{"formula": "AlMo4N5", "sg": "Cm, No. 8", "xc": "r2SCAN meta-GGA", "largest atomic moment [μB]": 0.28, "magnetisation [T]": 0.00, "size of the spin polarisation at Fermi level [%]": 5, "lead of parallel spins over the best other order [meV per magnetic atom]": -12}
{"formula": "Sr8CoBi3N3", "sg": "P4/mmm", "xc": "r2SCAN+rVV10", "remark": "the magnetic order is undecided", "largest atomic moment [μB]": 2.13, "magnetisation [T]": 0.09, "size of the spin polarisation at Fermi level [%]": 100, "lead of parallel spins over the best other order [meV per magnetic atom]": 0.0}
{"formula": "HfNb2O5", "sg": "P-1, No. 2", "xc": "r2SCAN meta-GGA", "remark": "the magnetic order is undecided", "largest atomic moment [μB]": 0.42, "magnetisation [T]": 0.05, "size of the spin polarisation at Fermi level [%]": 43, "lead of parallel spins over the best other order [meV per magnetic atom]": 0.0}
{"formula": "MnTiN", "sg": "P4/mmm, No. 123", "xc": "r2SCAN meta-GGA", "remark": "the magnetic order is undecided", "largest atomic moment [μB]": 3.71, "magnetisation [T]": 0.00, "size of the spin polarisation at Fermi level [%]": 0.00, "lead of parallel spins over the best other order [meV per magnetic atom]": -106}
{"formula": "VMnC", "sg": "Pmn21, No. 31", "xc": "r2SCAN meta-GGA", "largest atomic moment [μB]": 2.45, "magnetisation [T]": 0.00, "size of the spin polarisation at Fermi level [%]": 0.00, "lead of parallel spins over the best other order [meV per magnetic atom]": -31}
{"formula": "Nb2FeC", "sg": "R-3m, No. 166", "xc": "r2SCAN meta-GGA", "largest atomic moment [μB]": 2.89, "magnetisation [T]": 0.47, "size of the spin polarisation at Fermi level [%]": 18, "lead of parallel spins over the best other order [meV per magnetic atom]": 6}
{"formula": "LiYCo2Al2", "sg": "Imm2, No. 44", "xc": "r2SCAN meta-GGA", "largest atomic moment [μB]": 1.39, "magnetisation [T]": 0.27, "size of the spin polarisation at Fermi level [%]": 35, "lead of parallel spins over the best other order [meV per magnetic atom]": 10}
{"formula": "Mo2CrAl3Ge3", "sg": "Fdd2, No. 43", "xc": "r2SCAN meta-GGA", "largest atomic moment [μB]": 2.65, "magnetisation [T]": 0.26, "size of the spin polarisation at Fermi level [%]": 34, "lead of parallel spins over the best other order [meV per magnetic atom]": 14}